GeVTe6 in C2/m by r2SCAN + SOC -> magnetic anisotropy constant 0.14 MJ/m³, magnetic anisotropy energy 0.20 meV per magnetic atom